| formula | symmetry | case | theory | remark | result |
|---|---|---|---|---|---|
| amorphous indium-zinc oxide (1:3 In:Zn) | - | O atom (bonded to 4 Zn; 3.49 Å from the defect) at interstitial H (charge +1; as a hydroxyl; nearest metals Zn at 2.3 Å, Zn at 2.4 Å, Zn at 2.5 Å, Zn at 2.8 Å and In at 3.3 Å) | DFT (r2SCAN) | such values missed their lab check; a learned potential made the glass; includes a lasting rearrangement of the glass | quadrupole coupling C_Q of ¹⁷O 1.94 MHz; field-gradient asymmetry η 0.70 |
| unsupported (001) nanosheet comprising 6 cationic layers of orthorhombic Pca21-ZrO2 | - | polar axis c, 1×2 cell, with 2 × (OH⁻ added on the positive face and H⁺ added on the negative face), doped with 2 Nd for Zr and 1 O vacancy per 53 Å² cell, dopants in the outermost cation layer at the polarization's negative face | LDA on r²SCAN+rVV10 geometries | not checked against measurements | solution energy (taking up hexagonal Nd2O3 and giving off monoclinic ZrO2) -0.626 eV per Nd |
| Ta | Im-3m | Mg on Ta's site at the ⟨100⟩ edge dislocation, Burgers vector ⟨100⟩, line along ⟨011⟩, glide plane (011), one defect per 9.3 Å of line | DFT (PBEsol) | - | distance from Mg to its nearest atom (at the core) 2.75 Å; Löwdin charge of Mg (at the core) 1.16 e; distance of its best site from the core's centre 1.6 Å; excess Voronoi volume of its best site in the clean core 23.6 % |
| W(CH3)3Cl3 + Al(CH3)3 → W(CH3)4Cl2 + Al(CH3)2Cl (gas-phase ligand exchange) | - | - | PW6B95-D3(BJ)//ωB97X-D3(BJ) | not checked against measurements | reaction enthalpy at 298 K -56.2 kJ/mol |
| the reaction CH3CH2OH* → CH3CHOH* + H* on Mo(110) precovered with 2.7 CH2CHCH2 per nm² | - | 1.12 nm² cell | rev-vdW-DF2 | this method missed its lab check on clean surfaces' barriers; any barrier to entering the layer is left out | energy of the transition state relative to the gas-phase reactant 0.00 eV |
| NiCl2 adsorbed on the mixed nickel/silicon-terminated (111) face of NiSi already covered with 6.9 chlorine atoms per square nanometer | - | 1.16 nm² cell | rev-vdW-DF2 | this method missed its lab check on clean surfaces; the layer rearranges into a higher form than its reference, and a lower one may exist; it may split as it lands | change in adsorption energy from the clean surface (positive if weaker) 1.66 eV |
| reaction Rh(C2H4)2(acac)* → Rh(C2H4)2* + acac* on Rh(211) precovered with 7.9 O per nm² | - | 1.78 nm² cell, acac: acetylacetonate | rev-vdW-DF2 | this method missed its lab check on clean surfaces' barriers; the barrier may be too high, as the path starts above the reactants' lowest state; the saddle has no imaginary mode on a rigid slab; the layer rearranges into a higher form than its reference, and a lower one may exist; DFT didn't follow the whole path; it binds differently on the clean surface | energy of the transition state less that on the clean surface, both relative to the gas 2.17 eV |
| unsupported (101) nanosheet comprising 8 cationic layers of orthorhombic Pca21-HfO2 | - | polar axis c, with 4 H2O taken up on each face per 36 Å² cell | r²SCAN+rVV10 | not checked against measurements; it may have no barrier to the lower form; some molecules are loosely bound and turn easily; sensitive to the arrangement of H; only metastable; the k-mesh can miss a band edge | ionisation energy (polarization's negative face) 6.01 eV; electron affinity (polarization's negative face) 2.62 eV |
| amorphous indium gallium zinc oxide with an atomic ratio of In:Ga:Zn = 3:1:1 | - | O atom (bonded to 3 In; 2.77 Å from the defect) at an O vacancy holding one H (charge +1; as H on metal; the missing O was bonded to 1 In and 2 Ga; nearest metals Ga at 1.9 Å, Ga at 2.2 Å, In at 2.8 Å, In at 3.4 Å and In at 3.5 Å) | DFT (r2SCAN) | such values missed their lab check; a learned potential made the glass | quadrupole coupling C_Q of ¹⁷O 5.12 MHz; field-gradient asymmetry η 0.38 |
| the aqueous cleavage of the Si-Ge bond of Si(GeH3)(SiH3)(OH)-GeH3 (a cluster model of SiGe) by F⁻ | - | 3 further explicit waters, etchant at 1 mol/L, associative path | r²SCAN-D4/SMD//B3LYP-D4 | this method missed its lab check | Gibbs energy of the reactant complex relative to the separated reactants (25 °C) 15.2 kJ/mol; Gibbs energy of the first intermediate relative to the separated reactants (adduct, 25 °C) 28.5 kJ/mol; Gibbs energy of the second intermediate relative to the separated reactants (with the bond broken and a new group on the center, 25 °C) 34.8 kJ/mol; Gibbs energy of the third transition state relative to the separated reactants (H transfer, 25 °C) 29.3 kJ/mol; Gibbs energy of the product complex relative to the separated reactants (25 °C) -39.5 kJ/mol |
| amorphous indium gallium zinc oxide with an atomic ratio of In:Ga:Zn = 1:1:2 | - | O atom (neighbours Ga at 1.93 Å (which has 3 O), Zn at 1.96 Å (4 O), In at 2.13 Å (5 O), Zn at 2.25 Å (5 O); 3.06 Å from the defect) at an O vacancy (charge 0; the missing O was bonded to 2 Ga and 1 Zn; nearest metals Ga at 1.5 Å, Ga at 1.7 Å, Zn at 2.0 Å, Zn at 3.5 Å and Ga at 3.6 Å), 1 eV broadening, energy scale calibrated to ZnO's measured peak | LAK with a full core hole on r²SCAN geometries | such values missed their lab check; a learned potential made the glass | onset of the O K-edge absorption (where the cross-section reaches 0.25 Mb) 531.53 eV; centroid of the O K-edge absorption (over 528 to 548 eV) 538.63 eV; peak energy of the O K-edge absorption (1st of 3 peaks) 534.0 eV; peak energy of the O K-edge absorption (2nd of 3 peaks) 538.7 eV; peak energy of the O K-edge absorption (3rd of 3 peaks) 543.3 eV |
| BAs | F-43m | iron on a boron site at a coherent twin boundary (CTB) on (111), a rotation twin, charge 0 | DFT (r2SCAN) | - | Bader charge of Fe (on the site nearest the fault plane) 0.35 e; distance from Fe to its nearest atom (on the site nearest the fault plane) 2.215 Å; Bader charge of Fe (far from the fault) 0.35 e; distance from Fe to its nearest atom (far from the fault) 2.21 Å; relaxation volume (far from the fault) 10.0 Å³ |
| silanol-terminated SiO2 (α-cristobalite, (101) face) with 4.9 single ≡Si–OH sites per nm² | - | Al atom (bonded to 2 C and Cl, and to O of the surface) of intact adsorbed AlEt2Cl, coverage 0.61 per nm² | r²SCAN ΔSCF on r²SCAN+rVV10 geometries | not checked against measurements | core-level Al 2p3/2 binding-energy shift (relative to Al bonded to 2 C and Cl in gaseous AlEt2Cl) -1.12 eV; initial-state part of the Al 2p3/2 shift (relative to Al bonded to 2 C and Cl in gaseous AlEt2Cl) -0.40 eV; final-state (screening) part of the Al 2p3/2 shift (relative to Al bonded to 2 C and Cl in gaseous AlEt2Cl) -0.72 eV |
| ZnInGaO4 | R3m | B interstitial defect, ordered model, charge +3, no free-carrier scattering, averaged over directions | HSE06 (partly with r²SCAN force constants) + T-matrix and Boltzmann transport | the same calculation in r2SCAN missed its lab check on dopants that give free carriers; the defect's scattering is probably a little low; rough, as it's largely extrapolated to long waves; the real, disordered material conducts heat much less well | lattice thermal conductivity at 300 K (1e21 defects/cm³) 6.26 W/(m K) |
| amorphous indium gallium zinc oxide with an atomic ratio of In:Ga:Zn = 1:4:1 | - | Ga atom (bonded to 4 O; 3.93 Å from the defect) at an O vacancy holding two H (charge 0; as two H on metals; the missing O was bonded to 3 Ga and 1 Zn; nearest metals Ga at 1.7 Å, Ga at 2.0 Å, Ga at 2.4 Å, Zn at 2.7 Å and Ga at 3.5 Å) | LAK on r²SCAN geometries | such values missed their lab check; a learned potential made the glass | quadrupole coupling C_Q of ⁷¹Ga -13.8 MHz |
| TaN | P-62m | interstitial I, most stable site, I takes a site of N and pushes that atom out, I next to 5 Ta and 5 N, host Ta/N displaced off the lattice sites | DFT (r2SCAN) | rough, from a coarse k-mesh | relaxation volume 28.0 Å³ |
| Cl-terminated Ge(111) (one Cl per top Ge) with 1.6 O per nm² adsorbed | - | 1.25 nm² cell | r²SCAN+rVV10 | a rebuilt layer, which a real surface needn't reach; from a provisional projection | mean ICOHP of the intact back bonds to Ge before the modification (surface Ge bonded to 1 O of the added atoms) -5.25 eV; mean ICOHP of the intact back bonds to Ge after the modification (surface Ge bonded to 1 O of the added atoms) -5.30 eV |
| a free-standing (101) film of 6 cation layers cut from tetragonal (P42/nmc) Hf0.5Zr0.5O2 | - | indexed on a 3.6 × 3.6 × 5.2 Å cell, Hf and Zr in alternate planes, bare, doped with 1 N for O and 1 F for O per 45 Å² cell, dopants in the middle layers | r²SCAN+rVV10 | not checked against measurements; the doped film is only metastable; the k-mesh can miss a band edge | ionisation energy (face with the higher vacuum level) 7.14 eV; ionisation energy (face with the lower vacuum level) 6.98 eV; electron affinity (face with the higher vacuum level) 2.82 eV; electron affinity (face with the lower vacuum level) 2.66 eV; calculated band gap (counting any surface states) 4.3 eV |
| Pca2₁ Hf0.75Zr0.25O2 with 6.25% Sr on cation sites, compensated by vacancies on 3.12% of O sites | - | stress-free, one quasi-random Hf23Zr7Sr2O62 cell | HSE06 on r²SCAN+rVV10 geometries | not checked against measurements | calculated band gap (counting any defect levels) 5.1 eV |
| wurtzite GaN | - | Be-Zn pair (Be(Ga)–Zn(Ga)), charge -1, spin 1/2, about C1 symmetry, nucleus: Ga with 4 N at 1.94 to 1.95 Å, 1.95 Å from the atom with the most spin | DD-PBE0 on HSE06 geometries | the isotropic part lacks core polarization | isotropic ⁶⁹Ga hyperfine coupling a -95.7 MHz; axial ⁶⁹Ga hyperfine coupling b (A∥ = a + 2b) -1.20 MHz |
| GaSb | F-43m | Cd substituting for Ga at the Sb core of a 90° Shockley partial, Burgers vector 1/6⟨112⟩, line along ⟨110⟩, glide plane (111), core structure: glide set, with the double-period reconstruction, one defect per 17.3 Å of line | DFT (r2SCAN) | - | distance from Cd to its nearest atom (in the bulk, charge -1) 2.75 Å; Löwdin charge of Cd (in the bulk, charge -1) 1.20 e |
| α-Al2O3 | - | In dopant on an Al site, net spin 0 μB at charge 0 and 1 μB at charge -1 | DD-r²SCAN | one charge is never the lowest (negative U); such values missed their lab check | relaxation energy (charge 0, from the geometry of charge -1) 1.74 eV; Huang Rhys factor (charge 0, from the geometry of charge -1) 37; effective phonon energy (charge 0, along the 0/-1 configuration coordinate) 41 meV; effective phonon energy (charge -1, along the 0/-1 configuration coordinate) 40 meV; emission width at 0 K (hole capture at charge -1) 0.72 eV |
| polar orthorhombic (Pca21) HfO2 with Ho on 12.5% of the cation sites and compensating vacancies on 3.12% of the O sites | - | stress-free, one quasi-random Hf28Ho4O62 cell, lowest unconstrained path found for polarization reversal in 32 formula units | DFT (PBEsol) | not checked against measurements; its saddle is one of uniform reversal | switching barrier 33.9 meV per formula unit |
| reaction Zr(CH3)2(Cp)* → Zr(CH3)(Cp)* + CH3* on Si-terminated ZrSi2(021) (axes c < a < b) | - | - | RPBE//rev-vdW-DF2 | - | activation barrier from the adsorbed reactant 0.33 eV |